Cu4 Ni1 S7 Si2 (space group C2, no. 5) / r2SCAN / net spin moment: 0.14 μB per atom
Lu2 Sn1 Te1 (space group I$\bar{4}$2d, no. 122) / OFR2 / m$_{h}$* (harmonic average over directions): 0.523 m_e
Cr2 N4 Ta1 W1 (space group P3m1, no. 156) / PET-OMat-S (machine-learned potential) / volume per atom: 11.5 Å^3/atom
SnGeSi4 (space group P-3m1) / PBEsol / calculated energy gap: 0.00 eV
Ga2 Pd4 Sc1 Zn1 (space group Immm, no. 71) / PBEsol / electronic density of states near the Fermi level (within about 0.4 eV): 0.379 states/eV per atom / energy per atom referenced to the P4/mmm-ordered phase with 100% unlike pairs: 15.18 meV per atom
Bi2 La1 Ni1 (space group P4/nmm, no. 129) / rMS-RPBEl / enthalpy of formation: -0.60 eV/atom
Ag2 Co2 In3 Sb3 (space group P3m1, no. 156), 2 GPa / HSE12s / volume per atom: 20.8 Å^3/atom
Hf2N (space group I41/amd), on the lattice of Ti2N / r2SCAN / mean nearest-neighbour distance: 2.069 Å / average Hf-site bond length (3 nearest neighbors): 2.091 Å
Co4CuAl3 (space group P4mm) / PBEsol / volume per atom: 11.8 Å^3/atom
Ir4 W1 (space group I4/m, no. 87) / r2SCAN / volume per atom: 14.5 Å^3/atom
Hg1 Mn1 Se1 Te1 (space group P3m1, no. 156) / PBEsol+SOC / electronic density of states near the Fermi level (within about 0.2 eV): 0.106 states/eV per atom / maximum local spin moment: 4.362 μ_B / largest absolute orbital contribution to an atom's magnetic moment: 0.025 μ_B
Cd1 F6 Zr1 (space group Cmme, no. 67) / LDA (remark: doubtful: it includes the strain energy of another functional's geometry) / enthalpy of formation: -3.37 eV/atom
Mg1 Si4 Sr1 (space group P6/mmm, no. 191) / r2SCAN / electronic density of states near the Fermi level (within about 0.2 eV): 0.437 states/eV per atom
Br3 H4 N1 Ni1 (space group P6$_{3}$, no. 173) / PBEsol / enthalpy of formation: -0.60 eV/atom
Co3 Cu6 Ni2 Rh1 (space group I4/mmm, no. 139) / r2SCAN / net spin moment: 0.69 μB per atom
Ge1 Sc4 Se3 (space group Fmmm, no. 69) / LDA / electronic density of states near the Fermi level (within about 0.4 eV): 0.434 states/eV per atom
WRhCoCu (space group F-43m) / PBEsol (remark: doubtful) / maximum local spin moment: 0.439 μ_B
S6 Sc2 Ta3 (space group R32, no. 155) / PET-MAD-S 1.6 (machine-learned potential) / bulk modulus B$_{0}$: 111 GPa
Ga6 Ta5 (space group Cmmm, no. 65), 5 GPa / r2SCAN / volume per atom: 15.7 Å^3/atom
La2Rh4CoBi3 (space group P-4m2) / PBEsol / calculated energy gap: 0.00 eV
Fe1 Hf2 Pt1 Sb2 (space group I$\bar{4}$2d, no. 122), (001)-plane biaxial strain: +1.2% / PBEsol / strain-induced change in total energy: 4.832 meV per atom / ⟨σ$_{∥}$⟩ (tension positive): 3.253 GPa
B7NP6 (space group I-4m2) / PET-OMat-S (machine-learned potential) / lowest optical-branch frequency at the BZ center (negative for an imaginary mode): 34.05 cm-1
InAl2Ga2Sb5 (space group P1) / HSE06 / ρ: 5.039 g/cc / mean nearest-neighbour distance: 2.677 Å / lattice parameter a: 7.631 Å / b-axis length: 7.630 Å / c: 11.66 Å
Co1 Ir2 Zr1 (space group P4/mmm, no. 123), (100)-plane biaxial strain: -3.6% / PET-OMat-S (machine-learned potential) / strain-induced change in total energy: 50.26 meV per atom / ⟨σ$_{∥}$⟩ (tension positive): -15.89 GPa
Al2 B2 Cr1 Nb3 (space group P3m1, no. 156), keeping the Nb$_{3}$CrAl$_{2}$C$_{2}$ lattice / HSE06 / calculated energy gap: 0.00 eV
C$_{17}$H$_{15}$NO$_{4}$ (space group P1, no. 1), (001)-plane biaxial strain: +2%, cell clamped out of plane / rVV10 / mean nearest-neighbour distance: 1.132 Å / shortest C–X distance (X in the first shell): 1.088 Å
ordered Hf$_{0.5}$Ti$_{2.5}$Sn$_{2}$ (space group P4/m, no. 83) / WC / electronic density of states near the Fermi level (within about 0.2 eV): 0.926 states/eV per atom
As5 B2 Ga2 Sb1 (space group Cm, no. 8), keeping the Ga$_{2}$AlB$_{2}$As$_{5}$ lattice / HSE06 / calculated energy gap: 0.00 eV
C5 Nb4 Si1 (space group R3m, no. 160) / MS1 (remark: doubtful: it includes the strain energy of another functional's geometry) / enthalpy of formation: 0.50 eV/atom
Ge1 Ni3 Se4 (space group Pc, no. 7) / vdW-DF2 / electronic density of states near the Fermi level (within about 0.4 eV): 0.783 states/eV per atom
Br6 K1 V1 (space group F$\bar{4}$3m, no. 216) / HSE06 / volume per atom: 35.6 Å^3/atom
Ca2NiN2 (space group I4/mmm), +1.2% shear strain between [001] and [110] / HSE06 / calculated energy gap: 2.47 eV